Simulation summary

1. Hf2CuSi4 (Cmcm, No. 63): r²SCAN mean atomic volume 15.5 Å³ per atom